Calculated properties

compound; system; theory; remark; removal energy (at the easiest site found, with any ligands taken from the surface) [eV]
2×1-reconstructed Si0.5Ge0.5(100) surface, one H per dimer atom, after 3.3 H per square nanometre are replaced by I; removal of one surface atom as SiI4(g), surface area of 1.23 nm² per cell; HSE06//r2SCAN+rVV10; "not checked against measurements; an upper bound; one random arrangement of the alloy"; 5.36